First-principles data

| Formula | Space group | System | Theory | Remark | Result |
|---|---|---|---|---|---|
| CoFe$_3$Hf$_4$ | P4/mmm, #123 | - | HSE12s | - | electronic DOS in a window of about ±0.2 eV centered on the Fermi energy 0.390 states/eV per atom; spin polarization near the Fermi level 17.49 %; maximum local spin moment 2.921 μB |
| Co$_4$IrNi$_2$ | R3m, #160 | (0001) in-plane biaxial strain of -1% | DFT (PBEsol) | - | theoretical band gap E$_g$ 0.00 eV |
| BeCd$_3$S$_2$Te$_2$ | R3m, #160 | - | optB88-vdW | - | formation energy from the elements -0.56 eV atom⁻¹ |
| BaLa$_5$Te$_8$ | I$\bar{4}$, #82 | - | SevenNet-0 (machine-learned potential) | - | formation energy from the elements -1.68 eV atom⁻¹ |
| O$_6$PbSrTi$_2$ | P4/mmm, #123 | pressurized to 6 GPa | DFT (PBEsol) | doubtful | hole conductivity effective mass (directional harmonic mean) 1.351 m_e |
| Mo$_9$Ta$_3$W$_4$ | Pm$\bar{3}$m, #221 | (110) in-plane biaxial strain of +1.6% | r2SCAN meta-GGA | - | theoretical density 13.57 g/cm^3; mean NN distance 2.739 Å; shortest Mo–neighbor distance in the first coordination shell 2.730 Å; maximum first-shell bond length around molybdenum 2.817 Å; ε$_{zz}$ (z normal to the (110) plane) -1.458 % |
| Ni$_5$Os$_4$ | I4/mmm, #139 | - | PET-OMat-S (machine-learned potential) | - | elastic modulus C$_{44}$ 163.1 GPa; isotropic Poisson ratio (VRH) 0.302; polycrystalline longitudinal elastic wave velocity v$_l$ 5.235 km/s; transverse acoustic velocity v$_T$ in polycrystalline form 2.787 km/s; θ$_D$ from the mean sound velocity 399.3 K |
| Mg2CdI6 | C2/m | at 2 GPa | r2SCAN+D3(BJ) | - | electron band mass 0.62 m_e |